Calculated properties

Crystal	Symmetry	System	Functional	Remark	Lowest Γ-point phonon frequency excluding acoustic modes (imaginary reported as negative) [1/cm]
Sn3SSeTe	P3m1, No. 156	-	PET-MAD-S 1.6 (machine-learned potential)	-	43.55
cassiterite (tin(IV) oxide)	-	+1.5% [100] uniaxial strain	DFT-PBEsol	doubtful	108.6